Simulation summary

Hg2Mo2O7 (P2/c), Zn substituting for Hg, 1 in 8; HSE06 hybrid DFT; substitutional energy: -0.80 eV
MgCd5Te6 (magnesium cadmium telluride) (P-4m2), As-on-Te substitution (site 1 of 3), 1 of 12 replaced; MACE-MPA-0 (machine-learned potential); substitutional energy: 0.96 eV
Ca2PtAu (Fm-3m), Zr substituting for Ca, 1 in 16; HSE06 hybrid DFT (remark: doubtful: it includes the strain energy of another functional's geometry); substitutional energy: -0.02 eV
ordered AgGaS1.5Te0.5 (C2), Pb-on-Ga substitution, 1 of 8 replaced; DFT-LDA (remark: doubtful: it includes the strain energy of another functional's geometry); substitutional energy: 1.64 eV
copper nitride (Pm-3m), vanadium-on-Cu substitution, 1 of 24 replaced; BEEF-vdW (remark: doubtful); substitutional energy: 0.38 eV
Sr-Zn compound SrZn11 (I41/amd), Ag-on-Zn substitution (site 3 of 3), 1 of 22 replaced; r2SCAN meta-GGA; substitutional energy: 0.08 eV
Ge5Si7 (Pm), C-on-Ge substitution (site 1 of 5), 1 of 10 replaced; SG4 (remark: doubtful: it includes the strain energy of another functional's geometry); substitutional energy: 1.28 eV
Pt4Ni3Al2 (C2/m), Co substituting for Pt (next to 4 Al, 4 Ni and 4 Pt), 1 in 16; vdW-DF (remark: doubtful: it includes the strain energy of another functional's geometry); substitutional energy: 0.49 eV
Cs3BP2 (C2/c), Se substituting for P, 1 in 8; GGA-PBEsol; substitutional energy: 0.12 eV
Sc-Zn-Ga compound Sc2ZnGa (P4/mmm), Sn-on-Ga substitution, 1 of 8 replaced; GGA-PBEsol; substitutional energy: 0.05 eV
Pt2CuIn4 (R-3m), Pd substituting for Pt, 1 in 8; r2SCAN meta-GGA; substitutional energy: 0.38 eV
Hf5Zr2N2 (C2/m), C substituting for N, 1 in 8; r2SCAN+D3(BJ) (remark: doubtful: it includes the strain energy of another functional's geometry); substitutional energy: 2.04 eV
Hf3Mn2Ir (P4/mmm), Ni substituting for Mn, 1 in 8; r2SCAN meta-GGA; substitutional energy: -0.87 eV
Rh2Zn4GeSi (P-6m2), Au substituting for Rh (next to 3 Ge and 8 Zn), 1 in 8; r2SCAN meta-GGA; substitutional energy: 1.62 eV
Y5Rh2Au (Fmmm), Pd substituting for Au, 1 in 4; GGA-PBEsol; substitutional energy: 0.22 eV
Y3Zn4Al7 (C2/m), Ga substituting for Zn (9-fold site), 1 in 12; HSE06 hybrid DFT; substitutional energy: -0.17 eV
Sc2Pd8Te (scandium palladium telluride) (P4/mmm), Y-on-Sc substitution, 1 of 6 replaced; PET-OMAD-S (machine-learned potential); substitutional energy: 0.07 eV
MgCd3S4 (P-4m2), Se substituting for S (next to 2 Cd and 2 Mg), 1 in 16; r2SCAN meta-GGA; substitutional energy: 0.26 eV
CuZnAs (copper zinc arsenide) (Cmc21), Si-on-As substitution, 1 of 8 replaced; HSE06 hybrid DFT; substitutional energy: 0.83 eV
LiBC (P63/mmc), Zn substituting for B, 1 in 18; PET-OMAD-S (machine-learned potential); substitutional energy: 4.81 eV
tin ditelluride (C2/m), Sb-on-Te substitution, 1 of 16 replaced; SevenNet-0 (machine-learned potential) (remark: doubtful: it includes the strain energy of another functional's geometry); substitutional energy: 0.09 eV
SnGe5SSe5 (Pm), Te-on-Se substitution (site 5 of 5), 1 of 10 replaced; mBEEF (remark: doubtful: it includes the strain energy of another functional's geometry); substitutional energy: 0.22 eV
ordered Mg0.625Zn0.375O (P2/m), Ca-on-Mg substitution (site 2 of 3), 1 of 10 replaced; DFT-LDA (remark: doubtful: it includes the strain energy of another functional's geometry); substitutional energy: 0.02 eV
Ti2Te3 (titanium telluride) (R-3), As-on-Te substitution, 1 of 18 replaced; PET-OMAD-S (machine-learned potential); substitutional energy: 0.21 eV
In3S4 (indium sulfide) (I41/amd), Mg-on-In substitution (6-fold site), 1 of 12 replaced; HSE06 hybrid DFT (remark: doubtful: it includes the strain energy of another functional's geometry); substitutional energy: -2.74 eV
ordered SrPd2Ge1.5Si0.5 (P-4m2), Cu-on-Pd substitution (site 3 of 3), 1 of 16 replaced; HSE06 hybrid DFT (remark: doubtful: it includes the strain energy of another functional's geometry); substitutional energy: 1.11 eV
MgZn3Te4 (Amm2), Au substituting for Zn (site 2 of 2), 1 in 12; GGA-PBEsol; substitutional energy: 1.32 eV
Ta-In compound Ta5In (C2/m), Mo-on-Ta substitution (site 1 of 3), 1 of 20 replaced; HSE06 hybrid DFT; substitutional energy: 0.01 eV
ordered Cd0.5Hg0.5Se0.5Te0.5 (P3m1), Sb-on-Se substitution (site 1 of 3), 1 of 9 replaced; GGA-PBEsol; substitutional energy: 1.26 eV
ordered Mg0.125Cd0.875Se0.75Te0.25 (C2), Cl-on-Se substitution (site 2 of 3), 1 of 18 replaced; r2SCAN meta-GGA (remark: doubtful); substitutional energy: 0.62 eV
Sc4CuC2Sb (P-6m2), As substituting for Sb, 1 in 4; GGA-PBEsol; substitutional energy: -0.14 eV
ScPd5Te (P4/mmm), S substituting for Te, 1 in 4; r2SCAN+rVV10+SOC (remark: doubtful: it includes the strain energy of another functional's geometry); substitutional energy: 0.14 eV